DFT results

Q: What does r2SCAN give for the Nd-Mg compound Nd6Mg23 [Fm-3m]?
A: The compression modulus is 41 GPa.

Q: What does r2SCAN+rVV10 give for the radium copper titanium sulfide RaCu2TiS4 [P3121]?
A: The enthalpy of formation is -1.28 eV/atom.

Q: What does r2SCAN give for WTa3In2TlKO12 [P-1]?
A: The calculated energy band gap is 0.00 eV.

Task: estimate the r2SCAN result for Ga4Nb20As8O [Cm] (without spin polarization).
Answer: atomic volume 16.4 Å³/atom

Task: estimate the r2SCAN result for Ge2Ta2O9 [C2/c].
Answer: energy gain upon hole self-trapping 0.52 eV and separation between the STH level and the top of the valence band 1.74 eV

Q: What does BEEF-vdW give for the Nb-Co-Ga compound NbCoGa5 [P4/mmm]?
A: The D_calc is 7.44 g/cm^3 and the N(E_F) is 0.43 per eV per atom.

Q: What does r2SCAN give for the magnesium iridium oxide Mg3IrO6 [Ia-3]?
A: The magnetic moment is 0.00 μ_B/atom.

Q: What does r2SCAN give for He in an interstitial position in thortveitite (scandium disilicate)?
A: The E_b of one added He atom is -0.80 eV, the relaxation volume Ω_rel of an interstitial helium atom is 2.1 Å^3 and the Δμ_tot of the cell upon incorporation of a single He atom is 0.00 μB.

Q: What does r2SCANh give for cobalt blue (CoAl2O4)?
A: The atomic volume is 9.4 Å³/atom.

Q: What does r2SCAN+rVV10 give for CoTaTe2 [P21/c]?
A: The D_calc is 9.00 g/cm^3, the energy above the lowest-energy combination of other phases is 83 meV per atom, the cohesive energy per atom is 4.89 eV/atom and the N(E_F) is 0.21 per eV per atom.

Q: What does r2SCAN give for the (10-11) surface of Na2Ca11Mg21Ga2O36 [P3m1] (remark: may be polar)?
A: The γ_surf is 2.13 J m-2.

Task: estimate the r2SCAN result for the tungsten carbide W18C19 [P-6].
Answer: enthalpy of formation -0.02 eV/atom

Task: estimate the r2SCAN+rVV10, averaged at 300 K result for Cd(OH)Cl (cadmium hydroxychloride) [P63mc].
Answer: average effective mass of holes 2.16 m0

Task: estimate the r2SCAN result for Cs3PS4(010) surface [Pnma].
Answer: γ_surf 0.19 J m-2

Task: estimate the HSE06 result for Zr4GeTa2O14 [C2/c].
Answer: calculated energy band gap 3.52 eV

Task: estimate the r2SCAN+rVV10 result for Cd2HgTe2Se(100) surface [Cmc21].
Answer: γ_surf 0.31 J m-2

Task: estimate the r2SCAN result for the nickel beryllium phosphide NiBeP [F-43m].
Answer: enthalpy of formation -0.44 eV/atom

Q: What does r2SCAN give for the tantalum iron germanide TaFeGe [F-43m]?
A: The compression modulus is 177 GPa.

Q: What does r2SCAN give for the (001) surface of MnPd5Cd2 [C2/m] (remark: on (001), with the saddle 0.16 eV below the gas)?
A: The E_a(H2S(g) dissociative adsorption, r2SCAN) is 0.00 eV.

Task: estimate the r2SCANh result for SnMg15As8N24 [P1].
Answer: calculated energy band gap 2.29 eV

Task: estimate the r2SCAN+rVV10 result for the (130) face of cesium magnesium gallium telluride CsMgGaTe3 [Cmcm].
Answer: ionization potential (semilocal DFT) 4.30 eV and depth of the conduction band minimum below the vacuum level in semilocal DFT 3.44 eV

Q: What does HSE06 give for Li5Al3Se6I2 [I-43m]?
A: The calculated energy band gap is 3.89 eV.

Task: estimate the HSE06 with spin-orbit coupling result for the palladium bismuth sulfide Pd3Bi2S2 [I213].
Answer: calculated energy band gap 0.00 eV

Q: What does RPBE give for D019 Fe3Ge(10-10) surface (slab: large)?
A: The E_ad of H using RPBE is -0.49 eV, the E_ad of N using RPBE is -0.20 eV and the hydrogen adsorption energy minus nitrogen adsorption energy calculated with the RPBE functional is -0.29 eV.